Cr5Te8 in C2/m, Ti substituting for Cr (7-fold site), 1 in 10 by LDA => ΔE_sub -1.62 eV
Ge2TeSe, sheet by r2SCAN => IP 4.49 eV
CdZnNa4S4 in I222 by LDA (remark: doubtful: it includes the strain energy of another functional's geometry) => enthalpy of formation -0.99 eV atom⁻¹
ordered GaTe0.5Se0.5 in R3m, isolated sheet, 3-layer slab by r²SCAN+D4 (remark: doubtful) => IP 4.59 eV
CoScTe in F-43m, (110)-oriented surface, t_film = 4.2 Å by PET-OMat-S (machine-learned potential) => surface energy 1.04 J m⁻²
BeGePAs in R3m, S_As, S doping level: 14.3% by PBEsol => average DOS within approximately ±0.4 eV of the Fermi level 0.125 states/eV per atom
SnGe4Si in P3m1 by PBE+D3 => calculated energy of the lowest unoccupied state relative to the highest occupied state 0.000 eV
NiAl3 in Pm-3m by MACE-MPA-0 (machine-learned potential) => Debye temperature from elastic constants 396.0 K
Fe3Mn in Cmmm, (010)-oriented surface, t_film = 3.9 Å by PBEsol (remark: doubtful) => average DOS within approximately ±0.2 eV of the Fermi level 0.967 states/eV per atom, spin polarization near the Fermi level -19.56 %, max. atomic spin moment ms 2.492 Bohr magnetons
Sn3Si2CGe4 in Imm2 by PBEsol => average Sn nearest-neighbor distance 2.507 angstrom
fcc Co, (001)-oriented surface, t_film = 8.7 Å by PBE (remark: doubtful: it includes the strain energy of another functional's geometry) => surface energy 2.51 J m⁻² [observed: Co (Fm-3m): mean surface energy = 2.282 J/m² (high temperature, near melting point)]
TaP2 in C2/m, (100)-oriented surface, t_film = 15.4 Å by PBEsol => surface energy 2.65 J m⁻²
RuMo in P-6m2, neutral V_Ru, supercell of 36 atoms, under molybdenum-rich conditions by PBE => formation energy E_f 2.87 eV
ordered In0.5Ga0.5As in P3m1, neutral Ga_In, 36-atom supercell by HSE06 => calculated widest gap in the density of states around EF 0.567 eV, calculated energy of the lowest unoccupied state relative to the highest occupied state 0.567 eV [observed: In0.5Ga0.5As (alloy, F-43m): band gap = 0.72 eV (polycrystal, 300 K, direct, n = 5e16 to 2.5e18 cm-3, photoconductivity)]
RuIrSi2 in P4/mmm by PBEsol => lowest q = 0 optical phonon frequency ν_opt (minus sign if imaginary) 99.74 1/cm
NbVAs4 in Cm by PBE (remark: doubtful) => VRH shear modulus G 92.41 GPa, Hill Young's modulus EH 221.6 GPa, Poisson's ratio (Voigt–Reuss–Hill average) 0.199, isotropic aggregate VP 5.899 km s⁻¹, vt (polycrystal) 3.615 km s⁻¹, Debye temperature from elastic constants 458.9 K
HgCdSeTe in R3m, (11-20)-oriented surface, t_film = 9.1 Å by PW91 => surface energy 0.22 J m⁻²
hexagonal diamond Sn in P6_3/mmc, (10-11)-oriented surface, slab thickness 8.8 Å, H-passivated by r2SCAN => CBM depth below vacuum 3.88 eV
NbMoN2 in Pmm2 by PBE (remark: doubtful: it includes the strain energy of another functional's geometry) => enthalpy of formation -0.77 eV atom⁻¹
GeSe2 in I-42d, (110) surface, 10.7 Å film by PBEsol => calculated minimum direct energy gap 1.392 eV [observed: bulk GeSe2 (P21/c): band gap = 2.5 eV (crystalline)]
AlNiCoFe in P4mm by PET-OMat-S (machine-learned potential) => lowest q = 0 optical phonon frequency ν_opt (minus sign if imaginary) 182.6 1/cm
Ni4Pt3 in C2/m, (100)-oriented surface, t_film = 5.3 Å by r2SCAN => average DOS within approximately ±0.2 eV of the Fermi level 1.009 states/eV per atom, spin polarization near the Fermi level -58.34 %, max. atomic spin moment ms 1.067 Bohr magnetons
MnP-type NiSi in Pnma, (001)-oriented surface, t_film = 10.9 Å by vdW-DF-C09 => calculated bandgap 0.00 eV [observed: bulk NiSi (Pnma): band gap = 0 eV (metallic, no gap)]
In2Cu3ScO6 in C2/m, (010)-oriented surface, t_film = 4.9 Å by PBE+U => IP 4.58 eV